Task: estimate the LAK on r2SCAN geometries result for an O atom (bonded to 2 In and 1 Ga; 3.37 Å from the defect) at an O vacancy holding one H (charge +1; as H on metal; the missing O was bonded to 4 In; nearest metals In at 2.2 Å, In at 2.2 Å, In at 2.5 Å, In at 2.6 Å and Ga at 3.6 Å) in indium gallium oxide (amorphous, 2 In per 1 Ga) (remark: such values missed their lab check; a learned potential made the glass).
Answer: quadrupole coupling C_Q of ¹⁷O 4.77 MHz

Q: What does LAK on r2SCAN geometries give for an O atom (bonded to 3 Ga; 3.48 Å from the defect) at an O vacancy holding one H (charge +1; as H on metal; the missing O was bonded to 3 Ga; nearest metals Ga at 1.9 Å, Ga at 2.2 Å, Ga at 2.2 Å, Ga at 3.2 Å and Ga at 3.4 Å) in amorphous-phase Ga2O3 (remark: such values missed their lab check; a learned potential made the glass)?
A: The quadrupole coupling C_Q of ¹⁷O is 5.79 MHz.

Task: estimate the r²SCAN result for an O atom (bonded to 3 Ga at 1.87 to 1.99 Å) in indium gallium oxide (amorphous, 1 In per 5 Ga) (quenched sample no. 7, free of defects) (remark: such values missed their lab check; a learned potential made the glass).
Answer: quadrupole coupling C_Q of ¹⁷O 3.28 MHz and field-gradient asymmetry η 0.16

Task: estimate the HSE06 on r2SCAN geometries result for an O atom (bonded to 1 In and 2 Ga; to 2 In and 2 Ga without the defect; 1.53 Å from the defect) at interstitial H (charge -1; as a hydroxyl; nearest metals Ga at 2.3 Å, In at 2.3 Å, In at 2.6 Å, In at 2.9 Å and Ga at 2.9 Å) in amorphous multicomponent oxide with In, Ga and Zn cations in a mole ratio of 3:2:1 (remark: such values missed their lab check; a learned potential made the glass; it may ionize in a larger cell; metals trap two of the electrons, and in HSE06 such forms are almost never as stable as charge +1).
Answer: quadrupole coupling C_Q of ¹⁷O -4.83 MHz